{"compound": "CaIrO3-type magnesium metagermanate", "method": "r2SCAN", "electron effective mass [m_e]": 0.31}
{"compound": "fergusonite lutetium orthoniobate", "system": "-2% uniaxial strain along [010]", "method": "HSE06", "remark": "doubtful", "electron effective mass [m_e]": 1.44}
{"compound": "Ge2ZnO2Cl2", "space_group": "C2/m", "method": "mBJ", "electron effective mass [m_e]": 0.71}
{"compound": "Be1 Cd1 Hg1 Te3", "space_group": "Cm", "method": "LDA", "electron effective mass [m_e]": 0.06}
{"compound": "C₆H₁₇SbN₂O₅", "space_group": "P1̄", "system": "on the lattice of C6H17AsN2O5", "method": "r2SCAN", "electron effective mass [m_e]": 1.19}
{"compound": "As1 Ca1 Mg1 P1 Sr1", "space_group": "Cmc2₁", "system": "+3.6% biaxial strain in the (100) plane, other dimensions held", "method": "PBEsol", "electron effective mass [m_e]": 0.36}
{"compound": "Al2 La1 Lu1 O6", "space_group": "P4/mmm", "system": "at 12 GPa", "method": "HSE06", "electron effective mass [m_e]": 0.44}
{"compound": "Ba1 Br1 H1 Se1", "space_group": "P6₃mc", "method": "revTPSS", "electron effective mass [m_e]": 0.78}
{"compound": "ZrSSe", "space_group": "Pmn21", "method": "LDA", "electron effective mass [m_e]": 0.55}
{"compound": "Na4 O5 S1", "space_group": "I4", "method": "r2SCAN", "electron effective mass [m_e]": 0.54}
{"compound": "SnGe3SSe3", "space_group": "I4mm", "method": "BLYP", "electron effective mass [m_e]": 3.20}
{"compound": "C₄H₅BrClN₃", "space_group": "P1̄", "system": "at 1.5 GPa", "method": "HISS", "remark": "doubtful", "electron effective mass [m_e]": 3.29}